First-principles data

[r²SCAN] intermetallic Pd₂Cu(102) slab (I4/mmm): surface energy γ = 1.7 J/m²
[r²SCAN] LiPb₃SiS₄Br₃(10-10) slab (P6₃): surface energy γ = 0.2 J/m²
[r²SCAN] nickel gallium germanide (Ni₃Ga₃Ge₂) (R3m), (10-14) face, spin polarisation off: surface energy γ = 1.1 J/m²
[r²SCAN] cubic strontium titanium oxide(100) slab (Pm-3m): surface energy γ = 1.3 J/m²
[r²SCAN] lanthanum aluminum oxide(211) slab (I4/mcm): surface energy γ = 1.6 J/m²
[r²SCAN] Mg₂RhHfTaO₈(100) slab (C2): surface energy γ = 0.9 J/m²
[r²SCAN] ZrGeSi(105) slab (I4₁/amd): surface energy γ = 1.3 J/m²
[r²SCAN] Re25Ge4 (I-43m), (310) surface: surface energy γ = 2.7 J/m²
[r²SCAN] TeSeO₄(100) slab (Pmc2₁): surface energy γ = 0.3 J/m²
[r²SCAN] tantalum molybdenum boride (TaMoB₃) (Cmcm), (111) face: surface energy γ = 2.4 J/m²
[r²SCAN] actinium nickel carbide (AcNiC₂) (P4/nmm), (112) face, spin polarisation off: surface energy γ = 0.6 J/m²
[r²SCAN] spinel zinc aluminum sulfide(111) slab: surface energy γ = 0.7 J/m²
[r²SCAN] intermetallic CaCu₉In₂(210) slab (P4/mbm): surface energy γ = 1.3 J/m²
[r²SCAN] Nb3ReOs (R-3m), (11-26) surface: surface energy γ = 3.2 J/m²
[GGA-PBEsol] intermetallic LaPdPt₂(0001) slab (R-3m): surface energy γ = 1.4 J/m²
[r²SCAN] Li₃Ta₈Ir₈Al₃Sn₅(010) slab (Pmm2): surface energy γ = 2.5 J/m²
[r2SCAN+U] nickel manganese oxide (Ni₁₁Mn₃O₁₆) (C2/m), (10-1) face (remark: may be polar): surface energy γ = 1.1 J/m²
[r²SCAN] La₄O₄TeSe(102) slab (P4/mmm): surface energy γ = 0.8 J/m²
[r2SCAN+rVV10] Ba₄GeTe₂(312) slab (I-42d): surface energy γ = 0.6 J/m²
[r²SCAN] PtGe₂O₆(110) slab (P4₂/mnm): surface energy γ = 1.3 J/m²
[r2SCAN+rVV10] Cd₃₀SnSe₂₁S₁₁(100) slab (Cm) (remark: may be polar): surface energy γ = 0.5 J/m²
[r²SCAN] Ti₂PSe₂(0001) slab (P6₃/mmc): surface energy γ = 0.1 J/m²
[r2SCAN+rVV10] ordered La₂SiTe₀.₅S₀.₅(01-15) slab (R-3m): surface energy γ = 0.9 J/m²
[r2SCAN+rVV10] actinium silicide (AcSi₂) (I4₁/amd), (112) face: surface energy γ = 0.9 J/m²